DFT results

## Pd4Cu5 (Immm)
r²SCAN results
energy of formation: -0.09 eV per atom

## gamma-H₂Mg
r²SCAN shifted to the HSE06 gap results
onset of direct absorption at 1 per μm: 5.48 eV
computed onset above band gap: 0.75 eV
onset of direct absorption at 10 per μm: 5.93 eV
direct absorption at 589 nm: 0.00 per μm
efficiency of an ideal solar cell 0.5 μm thick by direct absorption: 0.0 %